First-principles data

Task: estimate the PBE result for a neutral Hf-on-Ti antisite in HfTi2N3 (space group I4/mmm) (30-atom cell).
Answer: density of states within about 0.4 eV of the Fermi level 0.372 states/eV per atom

Q: What does AM05 give for Y4P3S (space group Pm-3m)?
A: The density of states within about 0.4 eV of the Fermi level is 0.203 states/eV per atom.